First-principles data

According to r²SCAN, AuAg2Y3 [P-3m1] has a bulk modulus B0 of 80 GPa.
According to r2SCAN+U+rVV10, Cr2KCs2Br7 [I4/mmm] has a partial DOS of Cr 3d states at EF per eV and Cr atom of 0.72 and a partial DOS of Br 4p states at EF per eV and Br atom of 0.071.
According to r²SCAN, Y3MgZn4 [R-3m] has an average Y Bader charge of 1.48 e, an average Mg Bader charge of 1.46 e and an average Zn Bader charge of -1.47 e.
According to r²SCAN, Al2Ni2Si [P-3m1] has a ρλ product along the least favorable axis of 28.2 ×10⁻¹⁶ Ω m².
According to r²SCAN, MgGaSb [Pnma] has an interband imaginary permittivity ε″ at 3 eV of 26 and an interband imaginary permittivity ε″ at 5 eV of 5.0.
According to r2SCAN+rVV10, ThLiRbTe3 [Cmcm] has a dE_g/dP of -130 meV/GPa, a calculated band-gap deformation potential dE_g/d ln V of 2.82 eV, a calculated direct-gap volume deformation potential aV of 1.81 eV and a K of 21.6 GPa.
According to r²SCAN, Mn2Hf3Si4 [C2/m] has a calculated band gap of 0.00 eV.
According to r²SCAN, Sr4Au2N [I4/mmm] has a real part ε1 of the complex permittivity for 633 nm light of -0.12 and an optical dielectric constant (imaginary part, 633 nm) of 5.8.